Compound	Space group	Method	Remark	Formation energy referenced to the Fm-3m phases of Cu3Al and Cu3In [meV/atom]
Cu9Al2In	#71	vdW-DF3-opt2	doubtful: it includes the strain energy of another functional's geometry	1.666